Relaxed structures from a DFT study of the reaction NH2* → NH* + H* (ligand's decomposition on a metal; following NH3 → NH2* + H) on bare W(110)

They can include metastable forms and reference structures, such as a clean host or a free molecule. Learned potentials proposed many of the starting structures, and made any amorphous part.

A slab (H2NW64), relaxed in r2SCAN+rVV10 with the first 32 atoms held:
67
Lattice="10.9511 0 0 -3.6504 10.3248 0 0 0 22.5" pbc="T T F"
W 0.913 1.291 6
W 3.65 1.291 6
W 6.388 1.291 6
W 9.126 1.291 6
W 0 3.872 6
W 2.738 3.872 6
W 5.475 3.872 6
W 8.213 3.872 6
W -0.913 6.453 6
W 1.825 6.453 6
W 4.563 6.453 6
W 7.301 6.453 6
W -1.825 9.034 6
W 0.913 9.034 6
W 3.65 9.034 6
W 6.388 9.034 6
W 0 0 8.235
W 2.738 0 8.235
W 5.476 0 8.235
W 8.213 0 8.235
W -0.913 2.581 8.235
W 1.825 2.581 8.235
W 4.563 2.581 8.235
W 7.301 2.581 8.235
W -1.825 5.162 8.235
W 0.913 5.162 8.235
W 3.65 5.162 8.235
W 6.388 5.162 8.235
W -2.738 7.744 8.235
W 0 7.744 8.235
W 2.738 7.744 8.235
W 5.475 7.744 8.235
W 0.902 1.292 10.475
W 3.642 1.3 10.491
W 6.381 1.3 10.481
W 9.123 1.293 10.477
W 0.007 3.862 10.481
W 2.746 3.863 10.491
W 5.486 3.87 10.475
W 8.216 3.87 10.477
W -0.913 6.45 10.476
W 1.823 6.453 10.467
W 4.563 6.455 10.476
W 7.303 6.454 10.48
W -1.826 9.032 10.476
W 0.915 9.035 10.467
W 3.65 9.037 10.476
W 6.386 9.033 10.481
W 8.208 0.004 12.639
W 10.942 0.002 12.635
W -0.896 2.581 12.64
W 7.284 2.582 12.64
W -1.819 5.159 12.639
W 0.931 5.172 12.634
W 3.663 5.219 12.606
W 6.397 5.16 12.635
W 0.006 7.732 12.636
W 5.482 7.749 12.645
W 8.207 7.739 12.645
W 2.732 7.755 12.636
W -0.925 10.269 12.607
W 1.806 10.316 12.634
W 1.826 2.596 12.729
W 4.563 2.567 12.73
N 3.195 2.583 14.409
H 3.268 1.765 15.006
H 3.121 3.401 15.005

A slab (H2NW64), relaxed in r2SCAN+rVV10 with the first 32 atoms held:
67
Lattice="10.9511 0 0 -3.6504 10.3248 0 0 0 22.5" pbc="T T F"
W 0.913 1.291 6
W 3.65 1.291 6
W 6.388 1.291 6
W 9.126 1.291 6
W 0 3.872 6
W 2.738 3.872 6
W 5.475 3.872 6
W 8.213 3.872 6
W -0.913 6.453 6
W 1.825 6.453 6
W 4.563 6.453 6
W 7.301 6.453 6
W -1.825 9.034 6
W 0.913 9.034 6
W 3.65 9.034 6
W 6.388 9.034 6
W 0 0 8.235
W 2.738 0 8.235
W 5.476 0 8.235
W 8.213 0 8.235
W -0.913 2.581 8.235
W 1.825 2.581 8.235
W 4.563 2.581 8.235
W 7.301 2.581 8.235
W -1.825 5.162 8.235
W 0.913 5.162 8.235
W 3.65 5.162 8.235
W 6.388 5.162 8.235
W -2.738 7.744 8.235
W 0 7.744 8.235
W 2.738 7.744 8.235
W 5.475 7.744 8.235
W 0.911 1.289 10.476
W 3.656 1.281 10.475
W 6.377 1.294 10.481
W 9.124 1.289 10.476
W 0 3.874 10.466
W 2.749 3.867 10.491
W 5.465 3.876 10.491
W 8.214 3.869 10.467
W 1.837 6.449 10.481
W -0.909 6.454 10.476
W 4.558 6.463 10.475
W 7.303 6.454 10.476
W -1.825 9.032 10.48
W 0.916 9.032 10.477
W 3.648 9.036 10.477
W 6.389 9.036 10.481
W 5.47 0.015 12.64
W 8.208 0.004 12.639
W 1.777 2.551 12.606
W 7.303 2.602 12.634
W 10.026 2.583 12.636
W 0.91 5.141 12.634
W -1.812 5.161 12.636
W 6.437 5.192 12.606
W 0.006 7.739 12.639
W 2.743 7.729 12.64
W -2.736 7.751 12.645
W 5.471 7.752 12.635
W -0.907 10.316 12.635
W 7.299 10.316 12.645
W 4.577 2.587 12.729
W 3.638 5.157 12.729
N 4.107 3.872 14.408
H 3.312 3.669 15.005
H 4.903 4.074 15.006

A slab (H2NW64), relaxed in r2SCAN+rVV10 with the first 32 atoms held:
67
Lattice="10.9511 0 0 -3.6504 10.3248 0 0 0 22.5" pbc="T T F"
W 0.913 1.291 6
W 3.65 1.291 6
W 6.388 1.291 6
W 9.126 1.291 6
W 0 3.872 6
W 2.738 3.872 6
W 5.476 3.872 6
W 8.213 3.872 6
W -0.913 6.453 6
W 1.825 6.453 6
W 4.563 6.453 6
W 7.301 6.453 6
W -1.825 9.034 6
W 0.913 9.034 6
W 3.65 9.034 6
W 6.388 9.034 6
W 0 0 8.235
W 2.738 0 8.235
W 5.476 0 8.235
W 8.213 0 8.235
W -0.913 2.581 8.235
W 1.825 2.581 8.235
W 4.563 2.581 8.235
W 7.301 2.581 8.235
W -1.825 5.162 8.235
W 0.913 5.162 8.235
W 3.65 5.162 8.235
W 6.388 5.162 8.235
W -2.738 7.744 8.235
W 0 7.744 8.235
W 2.738 7.744 8.235
W 5.476 7.744 8.235
W 0.902 1.292 10.476
W 3.643 1.299 10.491
W 6.381 1.3 10.481
W 9.123 1.292 10.477
W 0.007 3.862 10.481
W 2.746 3.863 10.491
W 5.486 3.87 10.475
W 8.216 3.87 10.477
W -0.912 6.45 10.476
W 1.823 6.453 10.467
W 4.564 6.455 10.477
W 7.303 6.454 10.48
W -1.826 9.032 10.477
W 0.915 9.035 10.467
W 3.651 9.037 10.476
W 6.386 9.033 10.48
W 8.207 0.004 12.639
W 10.941 0.001 12.636
W -0.895 2.581 12.64
W 7.284 2.582 12.64
W -1.819 5.159 12.639
W 0.932 5.172 12.635
W 3.663 5.218 12.607
W 6.398 5.16 12.636
W 0.006 7.732 12.636
W 5.483 7.747 12.645
W 8.207 7.739 12.645
W 2.732 7.755 12.636
W -0.925 10.269 12.607
W 1.806 10.316 12.635
W 1.826 2.596 12.729
W 4.562 2.567 12.729
N 3.195 2.582 14.409
H 3.269 1.765 15.007
H 3.12 3.4 15.006

A slab (H2NW64), relaxed in r2SCAN+rVV10 with the first 32 atoms held:
67
Lattice="10.9511 0 0 -3.6504 10.3248 0 0 0 22.5" pbc="T T F"
W 0.913 1.291 6
W 3.65 1.291 6
W 6.388 1.291 6
W 9.126 1.291 6
W 0 3.872 6
W 2.738 3.872 6
W 5.476 3.872 6
W 8.213 3.872 6
W -0.913 6.453 6
W 1.825 6.453 6
W 4.563 6.453 6
W 7.301 6.453 6
W -1.825 9.034 6
W 0.913 9.034 6
W 3.65 9.034 6
W 6.388 9.034 6
W 0 0 8.235
W 2.738 0 8.235
W 5.476 0 8.235
W 8.213 0 8.235
W -0.913 2.581 8.235
W 1.825 2.581 8.235
W 4.563 2.581 8.235
W 7.301 2.581 8.235
W -1.825 5.162 8.235
W 0.913 5.162 8.235
W 3.65 5.162 8.235
W 6.388 5.162 8.235
W -2.738 7.744 8.235
W 0 7.744 8.235
W 2.738 7.744 8.235
W 5.476 7.744 8.235
W 0.918 1.28 10.481
W 3.65 1.289 10.493
W 6.386 1.295 10.486
W 9.128 1.291 10.476
W 0.004 3.87 10.477
W 2.747 3.867 10.492
W 5.49 3.879 10.46
W 8.218 3.872 10.477
W -0.91 6.449 10.477
W 1.823 6.451 10.477
W 4.567 6.453 10.477
W 7.303 6.452 10.479
W -1.828 9.019 10.458
W 0.904 9.034 10.486
W 3.647 9.037 10.478
W 6.386 9.032 10.48
W 0.006 0.005 12.623
W 8.213 0.003 12.641
W -0.901 2.579 12.636
W 7.298 2.575 12.645
W 6.392 5.145 12.635
W -1.816 5.158 12.642
W 3.673 5.162 12.645
W -2.726 7.747 12.633
W 0.001 7.75 12.642
W 2.726 7.748 12.634
W 5.485 7.728 12.636
W 1.803 2.574 12.699
W 4.611 2.583 12.684
W 0.914 5.157 12.653
W -0.914 10.306 12.691
W 1.883 10.28 12.661
H 2.192 4.285 13.766
N 3.258 1.587 13.927
H 3.305 1.557 14.942

A slab (H2NW64), relaxed in r2SCAN+rVV10 with the first 32 atoms held:
67
Lattice="10.9511 0 0 -3.6504 10.3248 0 0 0 22.5" pbc="T T F"
W 0.913 1.291 6
W 3.65 1.291 6
W 6.388 1.291 6
W 9.126 1.291 6
W 0 3.872 6
W 2.738 3.872 6
W 5.476 3.872 6
W 8.213 3.872 6
W -0.913 6.453 6
W 1.825 6.453 6
W 4.563 6.453 6
W 7.301 6.453 6
W -1.825 9.034 6
W 0.913 9.034 6
W 3.65 9.034 6
W 6.388 9.034 6
W 0 0 8.235
W 2.738 0 8.235
W 5.476 0 8.235
W 8.213 0 8.235
W -0.913 2.581 8.235
W 1.825 2.581 8.235
W 4.563 2.581 8.235
W 7.301 2.581 8.235
W -1.825 5.162 8.235
W 0.913 5.162 8.235
W 3.65 5.162 8.235
W 6.388 5.162 8.235
W -2.738 7.744 8.235
W 0 7.744 8.235
W 2.738 7.744 8.235
W 5.476 7.744 8.235
W 0.899 1.287 10.467
W 3.645 1.291 10.488
W 6.386 1.291 10.473
W 9.121 1.291 10.479
W -0.002 3.869 10.484
W 2.738 3.874 10.496
W 5.469 3.879 10.486
W 8.21 3.871 10.473
W -0.91 6.452 10.476
W 1.832 6.453 10.486
W 4.563 6.468 10.46
W 7.3 6.455 10.479
W -1.825 9.034 10.48
W 0.915 9.037 10.474
W 3.648 9.037 10.479
W 6.385 9.036 10.478
W 5.462 0.008 12.64
W 8.214 0.012 12.643
W 7.285 2.591 12.64
W 10.026 2.603 12.642
W 6.388 5.168 12.627
W 9.118 5.163 12.643
W 2.738 7.729 12.643
W 8.207 7.747 12.636
W 0 7.752 12.641
W 5.462 7.75 12.631
W -0.903 10.305 12.64
W 10.939 0.023 12.656
W 1.79 2.593 12.697
W 4.597 2.556 12.677
W 0.841 5.204 12.65
W 3.644 5.173 12.698
H 1.476 0.854 13.771
N 3.224 3.542 13.93
H 3.197 3.547 14.946

A slab (H2NW64), relaxed in r2SCAN+rVV10 with the first 32 atoms held:
67
Lattice="10.9511 0 0 -3.6504 10.3248 0 0 0 22.5" pbc="T T F"
W 0.913 1.291 6
W 3.65 1.291 6
W 6.388 1.291 6
W 9.126 1.291 6
W 0 3.872 6
W 2.738 3.872 6
W 5.476 3.872 6
W 8.213 3.872 6
W -0.913 6.453 6
W 1.825 6.453 6
W 4.563 6.453 6
W 7.301 6.453 6
W -1.825 9.034 6
W 0.913 9.034 6
W 3.65 9.034 6
W 6.388 9.034 6
W 0 0 8.235
W 2.738 0 8.235
W 5.476 0 8.235
W 8.213 0 8.235
W -0.913 2.581 8.235
W 1.825 2.581 8.235
W 4.563 2.581 8.235
W 7.301 2.581 8.235
W -1.825 5.162 8.235
W 0.913 5.162 8.235
W 3.65 5.162 8.235
W 6.388 5.162 8.235
W -2.738 7.744 8.235
W 0 7.744 8.235
W 2.738 7.744 8.235
W 5.476 7.744 8.235
W 0.918 1.286 10.485
W 3.647 1.294 10.499
W 6.388 1.295 10.488
W 9.129 1.292 10.473
W 0 3.871 10.47
W 2.743 3.87 10.484
W 5.485 3.872 10.465
W 8.219 3.871 10.475
W -0.911 6.452 10.479
W 1.824 6.452 10.474
W 4.564 6.452 10.477
W 7.301 6.451 10.479
W -1.823 9.02 10.464
W 0.909 9.034 10.487
W 3.652 9.033 10.473
W 6.391 9.031 10.477
W 10.041 2.564 12.638
W 6.381 5.15 12.631
W 9.123 5.149 12.634
W 0.919 5.157 12.636
W 3.649 5.166 12.626
W -2.718 7.743 12.636
W 2.746 7.738 12.644
W 5.493 7.73 12.64
W 0.004 7.763 12.643
W 4.587 10.309 12.638
W 7.3 10.317 12.627
W 1.786 2.617 12.685
W 4.564 2.595 12.705
W 7.301 2.565 12.664
W -0.909 10.315 12.698
W 1.908 10.257 12.654
H 5.88 1.702 13.764
N 3.112 1.634 13.93
H 3.185 1.593 14.942

A slab (H2NW64), relaxed in r2SCAN+rVV10 with the first 32 atoms held:
67
Lattice="10.9511 0 0 -3.6504 10.3248 0 0 0 22.5" pbc="T T F"
W 0.913 1.291 6
W 3.65 1.291 6
W 6.388 1.291 6
W 9.126 1.291 6
W 0 3.872 6
W 2.738 3.872 6
W 5.476 3.872 6
W 8.213 3.872 6
W -0.913 6.453 6
W 1.825 6.453 6
W 4.563 6.453 6
W 7.301 6.453 6
W -1.825 9.034 6
W 0.913 9.034 6
W 3.65 9.034 6
W 6.388 9.034 6
W 0 0 8.235
W 2.738 0 8.235
W 5.476 0 8.235
W 8.213 0 8.235
W -0.913 2.581 8.235
W 1.825 2.581 8.235
W 4.563 2.581 8.235
W 7.301 2.581 8.235
W -1.825 5.162 8.235
W 0.913 5.162 8.235
W 3.65 5.162 8.235
W 6.388 5.162 8.235
W -2.738 7.744 8.235
W 0 7.744 8.235
W 2.738 7.744 8.235
W 5.476 7.744 8.235
W 0.895 1.269 10.448
W 4.579 6.475 10.448
W 3.638 1.296 10.494
W 6.373 1.3 10.485
W 9.115 1.29 10.478
W 0.008 3.864 10.489
W 2.738 3.873 10.481
W 5.466 3.884 10.487
W 8.213 3.872 10.479
W -0.897 6.443 10.485
W 1.838 6.449 10.489
W 7.311 6.454 10.482
W -1.825 9.027 10.48
W 0.915 9.033 10.481
W 3.648 9.043 10.479
W 6.387 9.035 10.478
W -0.003 0.006 12.633
W 8.204 0.005 12.644
W 7.272 2.588 12.636
W 10.025 2.58 12.64
W -1.796 5.154 12.64
W 6.388 5.162 12.634
W -2.728 7.749 12.64
W 0.031 7.715 12.638
W 5.478 7.744 12.63
W 2.74 7.756 12.64
W 5.467 0.014 12.652
W 1.753 2.528 12.668
W 4.539 2.614 12.707
W 0.928 5.157 12.692
W 3.69 5.22 12.668
W -0.937 10.321 12.652
H 4.185 0.906 13.761
N 2.758 3.848 13.888
H 2.746 3.857 14.905
